First-principles data

Formula  Space group  System  Theory  Remark  Result
niobium phosphide (NbP)  No. 109  freestanding 0.67 nm (100) film, thickness: 4 atomic layers, top-side adsorbate: ordered Cl at 2.6 atoms/nm², temperature: 300 K, transport direction: [010]  PBEsol + non-self-consistent spin-orbit coupling on rescaled r2SCAN geometries  not checked against measurements  width-normalized ballistic conductance 3.46 G₀/nm; ballistic conductance per unit cross-sectional area 0.404 ×10¹⁵ S/m²; ratio of ballistic conductance per cross-sectional area to that of the bulk 6.94; conductivity relative to bulk at the same constant relaxation time 3.77; ballistic conductance relative to the clean film along the same crystal direction 0.852
platinum silicide (Pt2Si)  No. 139  freestanding 0.61 nm (112) film, 3-monolayer film, J ∥ [11-1], 300 K  PBEsol + non-self-consistent spin-orbit coupling on rescaled r2SCAN geometries  not checked against measurements  width-normalized ballistic conductance 5.09 G₀/nm; ballistic conductance per unit cross-sectional area 0.648 ×10¹⁵ S/m²; ratio of ballistic conductance per cross-sectional area to that of the bulk 0.856; conductivity relative to bulk at the same constant relaxation time 0.787
Os  P63/mmc  free-standing 0.65 nm thick (0001) film, 3 atomic layers, with 7.7 O atoms/nm² adsorbed in an ordered layer on the top face, 300 K, current along [1-100]  DFT-r2SCAN  not checked against measurements  G_ball/W (ΔEF = -0.2 eV) 9.37 G₀/nm; G_ball/W (ΔEF = -0.1 eV) 9.08 G₀/nm; G_ball/W (ΔEF = +0.1 eV) 9.05 G₀/nm; G_ball/W (ΔEF = +0.2 eV) 8.64 G₀/nm
niobium arsenide (NbAs)  No. 109  freestanding 1.13 nm (112) film, 10-atomic-layer slab with inequivalent surfaces, ordered N overlayer adsorbed on the Nb-terminated top at a coverage of 3.2 atoms nm⁻², current in the [1-10] direction at 300 K  RPBE on rescaled r2SCAN geometries  not checked against measurements; functionals differ widely on its moments  width-normalized ballistic conductance 1.77 G₀/nm; ballistic conductance per unit cross-sectional area 0.120 ×10¹⁵ S/m²; ratio of ballistic conductance per cross-sectional area to that of the bulk 2.00; conductivity relative to bulk at the same constant relaxation time 0.539; ballistic conductance relative to the clean film along the same crystal direction 0.906
tantalum arsenide (TaAs)  No. 109  freestanding 0.59 nm (001) film, 4-atomic-layer asymmetric slab, ordered F adsorption on the Ta-terminated top side at 8.4 × 10¹⁴ atoms/cm², 300 K, conduction along the high-conductance in-plane <100> axis  RPBE on rescaled r2SCAN geometries  not checked against measurements  G_ball/W (ΔEF = -0.2 eV) 3.70 G₀/nm; G_ball/W (ΔEF = -0.1 eV) 4.12 G₀/nm; G_ball/W (ΔEF = +0.1 eV) 4.97 G₀/nm; G_ball/W (ΔEF = +0.2 eV) 4.31 G₀/nm
ruthenium silicide (RuSi)  No. 221  freestanding 3.06 nm (100) film, 21-atomic-layer slab, Si termination on both surfaces, 300 K, current ∥ [010]  RPBE on rescaled r2SCAN geometries  not checked against measurements  width-normalized ballistic conductance 19.7 G₀/nm; ballistic conductance per unit cross-sectional area 0.494 ×10¹⁵ S/m²; ratio of ballistic conductance per cross-sectional area to that of the bulk 1.11; conductivity relative to bulk at the same constant relaxation time 0.687
Ag  No. 225  freestanding 1.19 nm (111) film, thickness: 5 atomic layers, top-side adsorbate: ordered F at 6.9 atoms/nm², temperature: 300 K, transport direction: [1-21]  RPBE on rescaled r2SCAN geometries  not checked against measurements  G_ball/W (ΔEF = -0.2 eV) 10.8 G₀/nm; G_ball/W (ΔEF = -0.1 eV) 10.9 G₀/nm; G_ball/W (ΔEF = +0.1 eV) 11.3 G₀/nm; G_ball/W (ΔEF = +0.2 eV) 10.6 G₀/nm
zirconium silicide (ZrSi2)  No. 63  freestanding 3.96 nm (010) film, 26-atomic-layer slab, both surfaces Si-terminated, unrelaxed spacing of 2.14 Å to the subsurface Zr layer, T = 300 K, transport along [100]  PBEsol + non-self-consistent spin-orbit coupling on rescaled r2SCAN geometries  not checked against measurements  G_ball/W (ΔEF = -0.2 eV) 17.1 G₀/nm; G_ball/W (ΔEF = -0.1 eV) 16.6 G₀/nm; G_ball/W (ΔEF = +0.1 eV) 17.8 G₀/nm; G_ball/W (ΔEF = +0.2 eV) 19.4 G₀/nm
Ni  No. 225  freestanding 0.52 nm (100) film, 3-monolayer film, J ∥ [001], 300 K  r2SCAN on rescaled PBEsol geometries  not checked against measurements  width-normalized ballistic conductance 11.2 G₀/nm; ballistic conductance per unit cross-sectional area 1.66 ×10¹⁵ S/m²; ratio of ballistic conductance per cross-sectional area to that of the bulk 0.990; conductivity relative to bulk at the same constant relaxation time 0.967; relative contribution of the majority spin channel to the total ballistic conductance 33 %
TiSi2  Fddd  free-standing 1.24 nm thick (010) film, with a the shortest axis and c the longest, 18 atomic layers, both faces Si-terminated and cut 0.72 Å above the next Ti layer, with 4.9 F atoms/nm² adsorbed in an ordered layer on the top face, 300 K, current along [100]  RPBE on rescaled r2SCAN geometries  not checked against measurements  G_ball/W (ΔEF = -0.2 eV) 8.28 G₀/nm; G_ball/W (ΔEF = -0.1 eV) 7.87 G₀/nm; G_ball/W (ΔEF = +0.1 eV) 6.13 G₀/nm; G_ball/W (ΔEF = +0.2 eV) 5.48 G₀/nm
OsAl intermetallic  No. 221  freestanding 0.43 nm (111) film, 5-atomic-layer slab, Al termination on both surfaces, 300 K, current ∥ [1-21]  PBEsol on rescaled r2SCAN geometries  not checked against measurements; functionals differ widely on its moments  G_ball/W (ΔEF = -0.2 eV) 6.45 G₀/nm; G_ball/W (ΔEF = -0.1 eV) 6.23 G₀/nm; G_ball/W (ΔEF = +0.1 eV) 5.22 G₀/nm; G_ball/W (ΔEF = +0.2 eV) 4.75 G₀/nm
zirconium nitride (ZrN)  No. 225  freestanding 1.78 nm (110) film, 11-monolayer film, J ∥ [001], 300 K  RPBE on rescaled r2SCAN geometries  not checked against measurements  width-normalized ballistic conductance 19.5 G₀/nm; ballistic conductance per unit cross-sectional area 0.843 ×10¹⁵ S/m²; ratio of ballistic conductance per cross-sectional area to that of the bulk 0.819; conductivity relative to bulk at the same constant relaxation time 0.664; relative contribution of the majority spin channel to the total ballistic conductance 50 %